1. reaction SiH3N(CH3)2* → N(CH3)2* + SiH3* on Si-terminated CoSi2(111) precovered with 3.4 (EtCp) per nm², periodic surface cell of 1.49 square nanometres: rev-vdW-DF2 (remark: the layer has a lower arrangement that the search missed) nitrogen-silicon distance in the activated complex (bond being broken) 1.98 Å, imaginary frequency of the transition state (magnitude, rigid slab) 191 1/cm, net adsorbate charge at the transition state from Bader analysis -0.31 e, zero-point energy correction to the forward activation energy 0.04 eV